Simulation summary

Within r2SCAN+rVV10, Mn2Cu5GaAs2 (space group I4/mmm) is found to have a magnetic moment of 0.00 μB/atom. Within r2SCAN+rVV10, FTl (space group P6_3/mmc) is found to have a magnetic moment of 0.00 μB/atom. C8FTl (space group P3) was studied in r2SCAN+rVV10, where its magnetic moment equals 0.00 μB/atom. Within r2SCAN, MnNiIrAl (space group F-43m) is found to have a magnetic moment of 1.25 μB/atom.